DFT results

Compound, Space group, System, Theory, Remark, Result
ordered RuCl₁.₅Br₁.₅, Pm, -, LDA, doubtful, N(E) within ~0.4 eV of EF 0.588 states/eV per atom
CoMnV₂O₇, C2, -, PBEsol, -, N(E) within ~0.4 eV of EF 0.497 states/eV per atom; near-EF spin polarization -46.75 %; highest spin moment of any atom 3.598 Bohr magnetons
PbTiCSn, P3m1, at 8 GPa, r²SCAN, -, N(E) within ~0.4 eV of EF 0.484 states/eV per atom
YBa₂Cu₃O₇, Pmmm, -4.5% biaxial strain in the (010) plane, PBEsol, -, N(E) within ~0.4 eV of EF 0.345 states/eV per atom; mean in-plane stress (negative in compression) -11.54 GPa